Mo(C$_{6}$H$_{6}$)$_{2}$ adsorbed on α-cristobalite SiO$_{2}$(101) with 2.4 × 10¹⁴ OSiMe3 and 2.4 × 10¹⁴ OH per cm², coverage 0.61 per nm², intact by r2SCAN+rVV10 (remark: one of several forms of this termination) -> shortest nonbonded Mo···H distance between adsorbate Mo and surface H 3.37 Å, largest Mo-C bond length change upon adsorption 0.016 Å
beta-Si$_{3}$N$_{4}$ (0001) (clean surface), C atom (in C3H9Si; bonded to 3 H and Si; C-Si 1.87 Å) of the adsorbed product of the step SiMe3(NMe2) → SiMe3* + NMe2*, coverage 0.67 per nm² by PBEsol ΔSCF on r2SCAN+rVV10 geometries (remark: not checked against measurements; the surface is metastable, as it has a lower form; the product may have lower forms) -> C 1s BE shift referenced to C attached to 3 H and one Si in TMSDMA vapor 0.05 eV
amorphous mixed oxide of indium, gallium and zinc in the atomic proportions 5:1:3, Zn atom (bonded to 4 O at 1.97 to 2.06 Å), defect-free, quenched sample 3 by HSE06 on r2SCAN geometries (remark: such values missed their lab check; a learned potential made the glass) -> ⁶⁷Zn quadrupole coupling constant (C_Q) 11.5 MHz
reactant complex of the gas-phase abstraction Mo(PhEt)2 + H → Mo(cyclo[C(CHCH3)CHCHCHCHCH])(PhEt) + H2, doublet; PhEt: ethylbenzene by ωB97M-V//ωB97X-D3(BJ) (remark: not checked against measurements) -> enthalpy change from the free reactants at 298 K 0.6 kJ/mol
gas-phase reaction Mo(NEt2)4 → MoH(NEt2)3 + EtN=CHMe by transition-state theory on r2SCAN-D4//PBE0-D3(BJ) (remark: not checked against measurements; the saddle lies below the separated products; a ground state's spin is unsure; the products need a change of spin) -> log10 of the HPL rate constant k∞ in s⁻¹ at 200 °C 3.5, log10 of the HPL rate constant k∞ in s⁻¹ at 300 °C 5.3, log10 of the HPL rate constant k∞ in s⁻¹ at 400 °C 6.6
antimony substituted for silicon at the Σ11 (113)[1$\bar{1}$0] symmetrical tilt grain boundary in fluorite-structured CoSi$_{2}$, one solute atom per 0.94 nm² by GGA-PBEsol (remark: not checked against measurements; the fracture surfaces are metastable) -> Rice-Wang embrittlement energy per solute atom, signed negative for embrittlers and positive for cohesion enhancers, solute not redistributed after cleavage -1.01 eV
gas-phase dissociation SiCl3(NEt2)⁺ → SiCl3 + NEt2⁺ (rearranged) by ωB97M-V//ωB97X-D3(BJ) (remark: not checked against measurements) -> D(0 K) 0.94 eV
the gas-phase ligand exchange Si(CH3)4 + Zn(C2H5)2 → Si(CH2CH3)(CH3)3 + Zn(C2H5)(CH3) by ωB97M-V//ωB97X-D3(BJ) (remark: not checked against measurements) -> ΔH‡ (298 K, singlet path, vs. separated reactants) 205.1 kJ/mol
atomic Ta adsorbed on N-terminated ε-TaN(10-11) by rev-vdW-DF2 -> nearest surface N distance from adsorbate Ta 2.00 Å, nearest-neighbor distance from adsorbate Ta to surface Ta 2.79 Å
gas-phase reaction YCp2(OiPr) → YCp2 + OiPr by a collision-limit estimate on r2SCAN-D4//PBE0-D3(BJ) (remark: not checked against measurements) -> log₁₀ of the upper-bound high-pressure-limit rate coefficient in s⁻¹ at 200 °C -32.3, log₁₀ of the upper-bound high-pressure-limit rate coefficient in s⁻¹ at 300 °C -23.3, log₁₀ of the upper-bound high-pressure-limit rate coefficient in s⁻¹ at 400 °C -16.9
an isolated pair of neutral Cl and Y atoms, lowest electronic state found, spin-unrestricted by scalar-relativistic r2SCAN (remark: spin-contaminated, so the true ground state's may differ) -> 2M_S at R = 1.1 Å 0.00
Se_W in free-standing monolayer 2H-WSe$_{2}$ by HSE06 hybrid DFT (remark: an unsure charge correction; such values missed their lab check) -> (−1/−2) level relative to the valence band maximum 2.41 eV, (−1/−2) level's depth below the conduction band minimum -0.33 eV, (-1/-2) transition level referenced to vacuum -3.06 eV
N on O's site in a stack of amorphous SiO2 between Mo(110) electrodes with 1.8 more O per nm², 1.5 Å from the electrode's outer plane at interface 1, at a site bonded to 2 Mo + 1 Si, 8.9×10¹³ per cm² by LAK (remark: one site in one model; includes a wider rearrangement of the stack; not checked against measurements) -> formation energy at the metal gate Fermi level, chemical potentials from N$_{2}$ and O$_{2}$ molecules 1.92 eV
gaseous P(tBu), name: (tert-butyl)phosphorus by binary-encounter-Bethe (BEB) theory on Hartree-Fock orbitals with an ωB97M-V threshold (remark: not checked against measurements) -> total electron-impact ionization cross section at 10 eV 0.397 Å², total electron-impact ionization cross section at 12 eV 1.10 Å², total electron-impact ionization cross section at 15 eV 2.45 Å², total electron-impact ionization cross section at 20 eV 5.67 Å², total electron-impact ionization cross section at 30 eV 10.3 Å², total electron-impact ionization cross section at 50 eV 13.8 Å²
pair of neutral Ir and Au atoms in vacuum, lowest electronic state found, relative to the separate atoms by scalar-relativistic CCSD(T) (remark: not checked against measurements) -> two-body interaction energy at 0.45 Å separation 7969.6 eV, two-body interaction energy at 1 Å separation 334.0 eV, two-body interaction energy at 1.1 Å separation 208.0 eV
amorphous mixed oxide of indium, gallium and zinc in the atomic proportions 1:3:2, Zn atom (bonded to 4 O; 3.24 Å from the defect) at an O vacancy (charge 0; the missing O was bonded to 1 In, 1 Ga and 1 Zn; nearest metals Zn at 1.7 Å, In at 2.0 Å, Ga at 2.6 Å, Zn at 3.2 Å and Ga at 3.6 Å) by r2SCAN meta-GGA (remark: such values missed their lab check; a learned potential made the glass) -> ⁶⁷Zn quadrupole coupling constant (C_Q) 25.3 MHz, electric field gradient asymmetry parameter 0.53